First-principles data

According to r2SCAN+rVV10, a cluster of 3 Ni atoms on the bare ZrN(100) surface (most favorable lying-down configuration) has a shortest intracluster Ni–Ni distance of 2.42 Å, a minimum distance to surface N atoms of 1.85 Å, a sum of the Bader charges of the cluster atoms of -0.90 e, a Σm_Hirshfeld over the cluster atoms (spin only) of 0.0 μB and an E_adh (vs. isolated cluster at its as-adsorbed geometry, positive if bound) of 7.56 eV.
At the LAK on r2SCAN geometries level, an O atom (bonded to 1 In, 1 Ga and 1 Zn; 2.77 Å from the defect) at an O vacancy holding one H (charge +1; as H on metal; the missing O was bonded to 2 In, 1 Ga and 1 Zn; nearest metals Zn at 1.9 Å, In at 2.2 Å, Ga at 2.4 Å, In at 2.6 Å and Zn at 3.1 Å) in amorphous indium gallium zinc oxide with an atomic ratio of In:Ga:Zn = 2:1:2 (remark: such values missed their lab check; a learned potential made the glass) shows an electric quadrupole coupling constant C_Q of the O-17 nucleus of 4.73 MHz.
At the r2SCAN+rVV10 level, single Cd atom on free-standing graphene with a six-atom vacancy (one ring removed) whose 6 edge atoms are substituted by O (remark: this method missed its lab check) shows a depth of the deepest binding site below the free-atom energy (positive if bound) of 0.21 eV, an energy at the top of the pass-through barrier, relative to the atom far from the sheet of 0.42 eV, a ΔE at the most stable site vs. bulk Cd of 1.12 eV, a relative energy of the pass-through transition state (zero: Cd atom in its bulk) of 1.75 eV, an energy at the most stable site relative to an adatom on the pristine sheet of -0.03 eV and a saddle-point energy for permeation through the sheet, relative to an adatom on the pristine sheet of 0.59 eV.
According to HSE, Sr on Si's site in diamond cubic Si [Fd-3m] (with the pure elements as reservoirs) (remark: not checked against measurements) has a defect formation energy ΔHD,q (q = -1, EF = EV) of 4.33 eV and a defect formation energy ΔHD,q (q = -2, EF = EV) of 5.45 eV.
According to r2SCAN+rVV10, a single Cs adatom on suspended graphene with a tetravacancy made by removing one C atom and its three neighbours, each of its 6 edge atoms terminated by one H (remark: not checked against measurements) has an out-of-plane migration barrier through the layer from the landing site of 3.24 eV.
At the r²SCAN level, wurtzite ZnO with Na on 4.17% of the cation sites and In on 4.17% of the cation sites (stress-free, one quasi-random Zn44Na2In2O48 cell, single domain) (remark: not checked against measurements) shows an e33 piezoelectric coefficient of 1.35 C/m2, an e31 piezoelectric coefficient of -0.63 C/m2, an e15 piezoelectric coefficient of -0.49 C/m2 and an effective piezoelectric stress coefficient e31,f of a clamped film of -1.37 C/m2.
According to r2SCAN+rVV10, a free-standing (11-20) film of 10 cation layers cut from wurtzite (P63mc) ZnO (in-plane lattice relaxed, with areas as cut, bare) (remark: not checked against measurements) has a mean bond length in cation plane 1 from each surface, averaged over both sides of 1.890 Å, a mean bond length in cation plane 2 from each surface, averaged over both sides of 1.968 Å, a mean bond length in cation plane 3 from each surface, averaged over both sides of 1.975 Å, a mean bond length in cation plane 4 from each surface, averaged over both sides of 1.972 Å and a mean bond length in cation plane 5 from each surface, averaged over both sides of 1.971 Å.
At the HSE06 ΔSCF on r2SCAN+rVV10 geometries level, an N atom (bonded to 2 C and Si, and to Si of the surface) of intact adsorbed SiMe3(NMe2) on bare β-Si3N4(0001) (coverage 0.67 per nm²) (remark: its lab check passed, but had no case like this; the surface is metastable, as it has a lower form; at best metastable, as a reacted form is lower) shows a N 1s BE (vs. E_vac of the adsorbate-free surface, one-point calibration to experiment) of 405.82 eV and a XPS chemical shift of N 1s from the substrate component of 3.17 eV.
According to transition-state theory on r2SCAN+rVV10, one Cl2 molecule in SiO2 in a low-density amorphous state (bottleneck of one cell, ring = 10 Si + 10 O, d(bottleneck center–nearest atom) = 2.78 Å in the unperturbed host, guest–host d_min = 2.86 Å for Cl···O) (remark: not checked against measurements; the glass is a bond-switching model; uncertain by an order of magnitude or more; a real film may be far more permeable) has a log10 permeability coefficient (mol m⁻¹ s⁻¹ Pa⁻¹) for that cell at 200 °C, dilute gas of -14.7, a log10 permeability coefficient (mol m⁻¹ s⁻¹ Pa⁻¹) for that cell at 400 °C, dilute gas of -14.7 and a log10 permeability coefficient (mol m⁻¹ s⁻¹ Pa⁻¹) for that cell at 900 °C, dilute gas of -14.6.
At the r2SCAN+rVV10//rev-vdW-DF2 level, an adlayer of atomic Si on Si-terminated HfSi(210) (axes b < c < a) (lateral cell area: 1.07 nm²) (remark: not checked against measurements) shows an adlayer formation energy per adsorbate at 0.9/nm², with gaseous SiH4 and H2 as reference states of 0.00 eV, an adlayer formation energy per adsorbate at 15.0/nm², with gaseous SiH4 and H2 as reference states of -0.23 eV, an adlayer formation energy per adsorbate at 16.8/nm², with gaseous SiH4 and H2 as reference states of -0.09 eV and an adlayer formation energy per adsorbate at 18.7/nm², with gaseous SiH4 and H2 as reference states of 0.05 eV.
According to RPBE//rev-vdW-DF2, the transfer of one hydrogen atom from CH3CH(CH3)OH* to the surface, leaving CH3CH(CH2)OH*, on Ru(0001) initially covered with 1.9 EtCp groups/nm² (lateral cell area: 1.59 nm²) (remark: the clean surface's cell may differ in width) has a coverage-induced shift of the transition-state energy from its clean-surface value, both relative to the gas phase of 1.10 eV.
At the rev-vdW-DF2 level, adsorbed CHOH on Sc–Si-terminated ScSi(010) (lattice constants ordered c < a < b) shows a minimum bond length from adsorbed-species carbon to surface silicon of 2.15 Å, a minimum bond length from adsorbed-species carbon to surface scandium of 2.30 Å, a minimum bond length from adsorbed-species oxygen to surface scandium of 2.17 Å, a d_C–H of the adsorbed species of 1.10 Å, a d_C–O of the adsorbed species of 1.52 Å and a d_O–H of the adsorbed species of 0.99 Å.
At the LAK on r2SCAN geometries level, an O atom (bonded to 3 In and 1 Ga; 3.81 Å from the defect) at an O vacancy (charge +2; the missing O was bonded to 2 In, 1 Ga and 1 Zn; nearest metals Zn at 2.0 Å, In at 2.4 Å, Ga at 2.6 Å, In at 2.8 Å and Zn at 3.2 Å) in melt-quenched amorphous InGaZnO4 (quench rate 3 K/ps) (remark: such values missed their lab check; a learned potential made the glass) shows an electric quadrupole coupling constant C_Q of the O-17 nucleus of 2.25 MHz.
At the scalar-relativistic CCSD(T) level, an isolated neutral S–Ar atom pair (different orbitals for different spins, lowest state found) (remark: less sure, as one determinant describes the pair poorly; unlike r2SCAN's) shows a twice the total spin projection (2S_z) at 0.15 Å of 0.00, a twice the total spin projection (2S_z) at 0.2 Å of 0.00 and a twice the total spin projection (2S_z) at 0.25 Å of 0.00.
At the harmonic transition-state theory on rev-vdW-DF2 level, H atom transfer from adsorbed SiHI2 to the Si-terminated (112) surface of tetragonal WSi2, leaving SiI2* (remark: this method missed its lab check on barriers; no saddle, as the path falls straight to the products) shows a log10(k1/s⁻¹), forward step, T = 200 °C of 9.5, a log10(k1/s⁻¹), forward step, T = 300 °C of 9.9 and a log10(k1/s⁻¹), forward step, T = 400 °C of 10.3.
At the r²SCAN level, the jump of one solute Pd atom into a neighboring Nb vacancy in Nb [Im-3m] (2.86 Å jump with fractional vector 0.5, 0.5, 0.5) (remark: not checked against measurements) shows a migration barrier of 1.16 eV.
At the transition-state theory on r2SCAN+rVV10 level, tricarbonyl(trimethylenemethane)ruthenium adsorbed on a full inhibitor layer of acetylacetone (enol) (bound by Hacac + OH* → C5H7O2* + H2O; 2.8 per nm²) on (0001) surface of wurtzite CoO bearing 5.7 bridging OH groups per square nanometre, representing cobalt native oxide (slab cell with a surface area of 1.40 nm²) (remark: not checked against measurements; with estimated vibrations) shows an Arrhenius activation energy of molecular desorption at 250 °C of 0.48 eV, a lg(A/s⁻¹) for desorption of the undissociated molecule, T = 250 °C of 17.6, a base-10 logarithm of the rate constant for desorption of the intact molecule in s⁻¹ at 150 °C of 11.8 and a base-10 logarithm of the rate constant for desorption of the intact molecule in s⁻¹ at 250 °C of 12.9.
At the r2SCAN on HSE06 geometries level, Al on the Hf site next to interstitial F in monoclinic hafnium oxide (charge -1, spin 1/2, about C1 symmetry, nucleus: O with 1 O at 2.07 Å, 3 Hf at 2.19 to 2.24 Å and 1 F at 2.36 Å, part of the defect and with the most spin) (remark: this charge is never the stable one) shows a CQ(¹⁷O) of -8.62 MHz and an atomic spin population (Voronoi partitioning) of 0.586 electrons.
According to RPBE, Si at the Rh/TiN coincidence phase boundary with (111) planes facing each other and N-terminated TiN (solute coverage 1 atom per 1.00 nm², 16:13 coincidence cell, 13.9° rotation, TiN strained -0.4% and -0.4%) (remark: the same calculation in r2SCAN missed its lab check; an idealized interface, with no sites tried inside the TiN) has a Rice-Wang change in cleavage work per impurity atom (negative when embrittling), impurity left on the TiN side of the cleaved interface of 0.06 eV.
According to optB88-vdW//r2SCAN+rVV10, H2 adsorbed on a full inhibitor layer of 3-hexyne (bound by hexyne → C6H9* + ½ H2; 2.7 per nm²) on Cu(111) (clean surface) (slab cell with a surface area of 1.48 nm²) (remark: r2SCAN+rVV10 missed its lab check on layers' densities and losses) has an energy change on adsorption of the intact molecule (negative if bound) of -0.08 eV.
According to rev-vdW-DF2 on r2SCAN+rVV10 geometries, the reaction Si-C + HF → Si-F + H-C of one molecule with one Si-C bond in hydrogenated amorphous SiCN with 21 atomic percent hydrogen (simulated as Si46N32C26H28) (cleavage of one 2.03 Å bond chosen for a low-lying transition state, between an attacked Si bonded to 2 N and 2 C and a leaving C bonded to 4 Si at 112°, 121° and 131° to the cleaved bond) (remark: not checked against measurements; the glass is a bond-switching model; this glass's gap and easiest reactions may be those of defects) has an E(pre-reaction complex) − E(empty glass) − E(free molecule) of 0.00 eV.
According to r²SCAN, oxygen interstitial near the heterointerface of an amorphous HfO2 film on amorphous InGaZnO4 (3.9 Å into the amorphous HfO2 from interface 1, bonded to 3 Hf + 1 O at charge +2, bonded to 3 Hf at charge -2, Fermi level at the VBM of amorphous InGaZnO4, against O2 molecules) (remark: one site in one model; not converged with the cell's size; not checked against measurements) has a formation energy (q = +2) of -0.78 eV, a formation energy (q = 0) of 0.26 eV and a formation energy (q = -1) of 1.98 eV.
According to r2SCAN+rVV10, Y_Hf–V_O complex at the 180° (100) domain wall in orthorhombic Pca2_1 Hf0.5Zr0.5O2 (tetragonal distortion pattern reversed, polar layers aligned, cation layers alternating along c, charge state +1, defect pair at (0, 0, 0) and (-0.25, -0.25, -0.25) in the nonpolar parent cell, 3-fold coordinated O site, wall area 51 Å² per pair) (remark: the defect changes its form as the wall passes) has a shortest yttrium bond in the energetically preferred domain of 2.25 Å and a q_Bader(Y) in the preferred domain of 2.26 e.
According to r2SCAN+rVV10, epitaxial Cu strained to the in-plane lattice of W(100) has a pseudomorphic strain of the layer relative to its own face-centred cubic (100) plane (positive when stretched) of 25.6 % and a biaxial strain ε vs. bcc (100) at equal volume per atom (tensile > 0) of 11.9 %.